1. Hf2PdRu (Fm-3m, no. 225): DFT-PBE computed energy band gap 0.00 eV
2. SOD-OZn: HSE06, on the structure from r2SCAN high-frequency dielectric constant (HSE06) 3.15 [experiment: OZn (P63mc): electronic permittivity 3.72]
3. Li2Tm3PS4 (P3m1): DFT-r2SCAN atomic volume 20.9 Å3/atom
4. CaMgPd2 (P4/mmm): phonons alone in PBEsol, at 300 K electron mean free path λ (300 K) 20.8 nm
5. As2TeY3 (P-3m1, no. 164): DFT-PBEsol resistivity of a square wire of width 8 nm at 300 K 40.8 μΩ·cm
6. CuHS (R3m, no. 160): DFT-HSE06 computed smallest direct band-gap energy E_g,dir 2.14 eV
7. HfLi2MgO4 (Imm2, no. 44): DFT-r2SCAN computed energy band gap 4.23 eV
8. RbAu (Pm-3m): r2SCAN+rVV10 formation enthalpy -0.24 eV per atom
9. AcPt2Ra (I4_1/amd, no. 141): DFT-r2SCAN atomic volume 32.1 Å3/atom
10. HfPtRh2 (P4/mmm, no. 123): DFT-r2SCAN magnetic moment per atom 0.00 μB per atom
11. H3SrTa (Pm-3m, no. 221): DFT-PBE atomic volume 12.2 Å3/atom
12. CsFI (I4/mmm, no. 139): DFT-r2SCAN computed smallest direct band-gap energy E_g,dir 2.59 eV
13. ThB2C2 (I4/mcm): DFT-r2SCAN crystallographic density D_x 8.27 g/cm³, energy above the lowest-energy combination of other phases 30 meV per atom, cohesion energy 7.15 eV per atom, density of states at the Fermi level 0.24 per eV per atom
14. NiSi4 (R-3m, no. 166): DFT-r2SCAN atomic volume 16.3 Å3/atom
15. Pd8Pt11Zn5 (P4/mmm, no. 123): DFT-PBEsol atomic volume 14.5 Å3/atom
16. RePtB (P-6m2): time-dependent LDA main EELS peak energy (TDDFT) 29.8 eV
17. O3TiTl2 (Pnma, no. 62): DFT-r2SCAN magnetic moment per atom 0.00 μB per atom
18. Au4Cd2Na (I4/mmm, no. 139): DFT-PBEsol resistivity of a square wire of width 8 nm at 300 K 27.9 μΩ·cm
19. KNa2As (Fm-3m): DFT-r2SCAN formation enthalpy -0.51 eV per atom
20. BaHfSe3 (Pnma, no. 62): r2SCAN+rVV10 atomic volume 27.6 Å3/atom
21. ReGa3 (Cmmm): DFT-PBE formation enthalpy -0.08 eV per atom
22. LiNaP2Zn2 (P6_3mc, no. 186): r2SCAN+rVV10 static relative permittivity 12.8
23. Ge2H3LiO6 (Cm, no. 8): r2SCAN+rVV10 crystallographic density D_x 4.22 g/cm³, energy above the lowest-energy combination of other phases 0 meV per atom, cohesion energy 4.48 eV per atom
24. B2 HRb: DFT-r2SCAN magnetic moment per atom 0.00 μB per atom
25. DyHgPb (P-62m, no. 189): DFT-r2SCAN (remark: 4f moments left out) magnetic moment per atom 0.00 μB per atom
26. GeLi2Mg (Fm-3m, no. 225): r2SCAN, for the best-conducting or the mean polarisation energy ħω_pl of the lowest plasma resonance (highest-conductivity or mean polarisation) 1.12 eV
27. MgNi6CdN2 (Fm-3m): DFT-r2SCAN formation enthalpy -0.15 eV per atom
28. CuGeP3Si (Cc, no. 9), temperature: 300, doping: 20: DFT-r2SCAN conductivity effective mass at an electron concentration of 10²⁰ cm⁻³ and 300 K 0.37 mₑ, n-type N_v*K* at 300 K and a carrier density of 10²⁰ cm⁻³ 3.4, (S²σ)_max for electron doping along the highest-PF axis (CRTA, τ = 10 fs, T = 300 K) 19.9 μW/(cm K²), transport effective mass of holes for p = 10²⁰ cm⁻³ at 300 K 0.41 mₑ, p-type N_v*K* at 300 K and a carrier density of 10²⁰ cm⁻³ 4.8, maximum p-type power factor along the best axis at 300 K (τ = 10 fs) 30.4 μW/(cm K²)
29. AsSe3Zr3 (P6_3/m, no. 176): DFT-r2SCAN atomic volume 25.9 Å3/atom
30. TbTl (Cmcm, no. 63): PBEsol, Reuss's bound at 300 K PBEsol-calculated K_Reuss at 300 K 60.9 GPa
31. Ni3Ga4Si3 (Im-3m): PBEsol, at 300 K with vibrations PBEsol volume at 300 K including vibrational effects 14.06 Å3/atom
32. BaCs2O2 (Pbcn, no. 60): an independent-particle absorption spectrum (r2SCAN+rVV10, shifted to HSE06's gap) optical anisotropy Δn (589 nm) 0.017, index of refraction n for 589 nm light 1.97, computed energy of the absorption threshold above the fundamental gap 1.00 eV